Si-I, H–Au complex (H$_{i}$–Au$_{Si}$), defect charge +1, electron spin 1/2, point symmetry ~C1 by r2SCAN on HSE06 geometries → spin population summed over all Au atoms 0.14 electrons, spin population summed over all H atoms 0.02 electrons, spin population summed over all Si atoms 0.84 electrons